Task: estimate the PBE result for orthorhombic ordered Mo0.5W0.5O3 (Pmm2, No. 25) (superlattice, 3/3 stacking).
Answer: mean distance from Mo to its 5 nearest neighbours 1.866 Å